With HSE06, we obtain for a Ni_Co center in CoFe3Mn2 (#156) (substitution level 1/6) a DOS near E_F (about ±0.4 eV) of 0.217 states/eV per atom, a degree of spin polarisation around E_F of -18.87 %, a net spin magnetic moment per cell of 102.9 μ_B and a largest single-site spin moment (m_max) of 3.632 μ_B.

Calculations on a Se_O center (2-fold site) in Cu2IrO5 (#15) (substitution level 1/30) with HSE12 yield a DOS near E_F (about ±0.4 eV) of 0.284 states/eV per atom.

With HSE12, we obtain for a neutral Rh_Nb center in PtRh2Nb (#123) (periodic cell with 32 atoms) a DOS near E_F (about ±0.4 eV) of 0.505 states/eV per atom.

Calculations on a neutral Si_Al center in Al2LaSi2 (#139) (periodic cell with 45 atoms) with HISS yield a DOS near E_F (about ±0.4 eV) of 0.416 states/eV per atom.

With r2SCAN+D3(BJ)-ATM, we obtain for Cl substituting for N (next to 3 Mo and 3 V) in V3Mo5N8 (P-3m1) (1 in 16) a DOS near E_F (about ±0.4 eV) of 0.427 states/eV per atom.

Calculations on Hf3Ba3As5P (#8) with MS0 yield a DOS near E_F (about ±0.4 eV) of 0.158 states/eV per atom.

Calculations on Ag11CdY6Sr12 (#38) with r2SCAN+D3(BJ)-ATM yield a DOS near E_F (about ±0.4 eV) of 0.856 states/eV per atom.

With r2SCAN+rVV10, we obtain for Ag2PtRh2Pd (#12) a DOS near E_F (about ±0.4 eV) of 1.189 states/eV per atom and a formation energy referenced to the P2/m phases of RhPtAg and PdRhAg of -2.829 meV per atom.

Calculations on Ni4RhTa (#216) with BLYP yield a DOS near E_F (about ±0.4 eV) of 1.112 states/eV per atom.

Calculations on an Ag_Ni center (site 5 of 5) in Ni5Pd7Co2 (#156) (doped with 6.67% silver) with r2SCAN+rVV10 yield a DOS near E_F (about ±0.4 eV) of 1.025 states/eV per atom, a degree of spin polarisation around E_F of -63.99 %, a net spin magnetic moment per cell of 30.08 μ_B and a largest single-site spin moment (m_max) of 2.207 μ_B.

Calculations on a neutral S vacancy (next to 1 Ta) in a sheet of TaSnPtS6 (27-atom cell) with PBEsol yield a DOS near E_F (about ±0.4 eV) of 0.331 states/eV per atom.

With SOGGA, we obtain for a Ga_In center in In2Au2Ni3 (#166) (doped with 25% gallium) (remark: doubtful: this method may have relaxed the cell to another structure than the given one) a DOS near E_F (about ±0.4 eV) of 0.564 states/eV per atom.

Calculations on PdCo3 (#139) with PBEsol yield a DOS near E_F (about ±0.4 eV) of 1.061 states/eV per atom, a degree of spin polarisation around E_F of -68.71 %, a Hill shear modulus of 100.3 GPa, a Young's modulus E in the Hill approximation of 261.9 GPa, an elastic stiffness coefficient c11 of 297.3 GPa and an elastic stiffness coefficient c12 of 195.3 GPa.

With r2SCAN, we obtain for YBaAs (#139) a DOS near E_F (about ±0.4 eV) of 0.991 states/eV per atom.

With LDA, we obtain for a Fe_V center in D022 vanadium trialuminide (#139) (doped with 20% iron) a DOS near E_F (about ±0.4 eV) of 0.393 states/eV per atom, a degree of spin polarisation around E_F of -15.41 %, a net spin magnetic moment per cell of 1.559 μ_B and a largest single-site spin moment (m_max) of 1.300 μ_B.

With r2SCAN, we obtain for In6Al2N4As3P (Cm) a DOS near E_F (about ±0.4 eV) of 0.048 states/eV per atom and a formation energy referenced to the Pm phases of In3AlN2As2 and In3AlN2P2 of 0.023 meV per atom.

Calculations on a neutral Rh_Ir center in RhIrTi4 (#123) (periodic cell with 24 atoms) with HSE12s yield a DOS near E_F (about ±0.4 eV) of 0.372 states/eV per atom.

With optB86b-vdW, we obtain for palladium silicide (#157) a DOS near E_F (about ±0.4 eV) of 0.229 states/eV per atom.

With r2SCAN, we obtain for Zr substituting for V in V4Cr3Ir (P4/mmm) (1 in 16) a DOS near E_F (about ±0.4 eV) of 0.600 states/eV per atom.

With HSE06, we obtain for Ga2Cu3Sc (#194) a DOS near E_F (about ±0.4 eV) of 0.279 states/eV per atom.

Calculations on a neutral P vacancy in ZrIr5P (P4/mmm) (28-atom cell) with r2SCAN+SOC yield a DOS near E_F (about ±0.4 eV) of 0.764 states/eV per atom.

Calculations on a Pd_Rh center in Ga4Pt2RhBa (#166) (substitution level 1/4) with PBEsol yield a DOS near E_F (about ±0.4 eV) of 0.402 states/eV per atom.

With mBEEF, we obtain for a Hg_Al center (next to 3 Al and 8 Cu) in eta2-CuAl (#12) (doped with 10% mercury) a DOS near E_F (about ±0.4 eV) of 0.218 states/eV per atom.

Calculations on Co2TaTi (#123) with HSE06 yield a DOS near E_F (about ±0.4 eV) of 0.316 states/eV per atom.

With optB88-vdW, we obtain for a Ta_Zr center (next to 4 Hf, 4 Zn and 4 Zr) in Zn3Zr4Hf (#123) (substitution level 1/16) (remark: doubtful: the cell may not be fully relaxed) a DOS near E_F (about ±0.4 eV) of 0.849 states/eV per atom.

With HSE06, we obtain for a neutral V_Pd center (next to 11 Au and 1 Pd) in Au8Pd3 (#12) (periodic cell with 33 atoms) a DOS near E_F (about ±0.4 eV) of 0.237 states/eV per atom.

Calculations on Mo substituting for Bi in Pt2Bi3Te (P-3) (1 in 18) with r2SCAN yield a DOS near E_F (about ±0.4 eV) of 0.454 states/eV per atom.

Calculations on a neutral V_Zr center in Ga5IrZr3 (#157) (periodic cell with 27 atoms) with r2SCAN yield a DOS near E_F (about ±0.4 eV) of 0.307 states/eV per atom.

With PBEsol, we obtain for Bi2Sc2La2P (#139) a DOS near E_F (about ±0.4 eV) of 0.887 states/eV per atom.

With OFR2, we obtain for Ag3SnSe3 (R-3) a DOS near E_F (about ±0.4 eV) of 0.320 states/eV per atom.

With optB88-vdW, we obtain for a neutral Pd_Cu center in Cu2Pd5Hf (#12) (periodic cell with 32 atoms) a DOS near E_F (about ±0.4 eV) of 0.316 states/eV per atom.

With r2SCAN+rVV10, we obtain for AlAuAg7GeSb (#8) a DOS near E_F (about ±0.4 eV) of 0.297 states/eV per atom.